single aluminum atom on the TiN(111) surface capped by a full NH monolayer at the lattice sites of the next nitrogen layer, before reaction with the surface | r2SCAN+rVV10 (remark: this method missed its lab check; an idealized termination) | single-atom adsorption strength relative to the gas-phase atom (higher = more strongly bound) 3.56 eV